- Al4TiGeO10 (Amm2), O-site F (FO) (next to 2 Al and 1 Ti), 1 of 30 replaced: HSE06 calculated widest gap near the Fermi level 3.152 eV, calculated gap between filled and empty levels 2.162 eV, net spin moment of the cell 1 μB, largest spin moment on one atom 0.711 μB
- (101)-oriented LaCo2As2 surface (I4/mmm), thickness t = 7.5 Å: optB86b-vdW work function 4.43 eV
- Rh4Al9In3 (P1): PET-OMat-S (machine-learned potential) transverse speed of sound in a polycrystal 2.424 km/s, elastic Debye temperature 313.5 K
- Ru2Co4Cu (P3m1): PBEsol density of states within about 0.4 eV of the Fermi level 1.038 states/eV per atom, spin polarisation near the Fermi level -29.20 %, shear modulus (Hill average) 117.5 GPa, Young's modulus (Hill average) 303.6 GPa, elastic constant C11 434.7 GPa, elastic constant C12 180.6 GPa
- Sn2GeSi3N8 (Cm), N-site O (ON) (site 1 of 6), 1 of 16 replaced: PBEsol+D3(BJ) calculated widest gap near the Fermi level 1.395 eV, calculated gap between filled and empty levels 0.000 eV
- Ni2Cu (C2/c), (001) surface, 10.1 Å film: PBEsol+DMFT largest lasting moment of a d shell in the paramagnet 0.482 μB, largest instantaneous moment of a d shell 1.022 μB, mass enhancement of the quasiparticles 2.688
- Ca3PdCu (P21/m): r²SCAN+SOC density of states within about 0.2 eV of the Fermi level 0.447 states/eV per atom
- (010)-oriented NbWMo2 surface (Immm), thickness t = 9.0 Å: PET-OMat-S (machine-learned potential) surface energy 2.78 J/m2